Simulation summary

crystal, space group, functional, remark, result
tetragonal VK2CsS4, No. 81, r2SCAN+rVV10, the crystal is unstable, ΔE for S(s) release 1.23 eV atom⁻¹
rhombohedral LaRbS2, No. 166, r2SCAN, -, ΔE for S(s) release 3.86 eV atom⁻¹; first-step mass loss due to S release 11.1 %
monoclinic HfLi2S3, No. 11, rev-vdW-DF2, the crystal is unstable, ΔE for S(s) release 2.03 eV atom⁻¹